Computed values

r2SCAN+rVV10//rev-vdW-DF2 predicts that the reaction Ir(CH2CHCHCH2)Cp(g) + 47/2 O3(g) → Ir(s) + 9 CO2(g) + 47/2 O2(g) + 11/2 H2O(g) (remark: this method missed its lab check, putting depositions too far uphill) has an electronic reaction energy of -92.52 eV, a reaction free energy with each gas at 1 bar (200 °C) of -101.37 eV, a reaction free energy with each gas at 1 bar (300 °C) of -103.32 eV and a reaction free energy with each gas at 1 bar (400 °C) of -105.21 eV.
RPBE//rev-vdW-DF2 gives the reaction Ru(cymene)(tmm)(g) → Ru(s) + 9 C(s) + 5 CH4(g) (cymene: p-cymene, tmm: trimethylenemethane) (remark: this method missed its lab check, putting depositions too far uphill) an electronic reaction energy of -4.86 eV, a reaction free energy with each gas at 1 bar (200 °C) of -7.49 eV, a reaction free energy with each gas at 1 bar (300 °C) of -7.97 eV and a reaction free energy with each gas at 1 bar (400 °C) of -8.43 eV.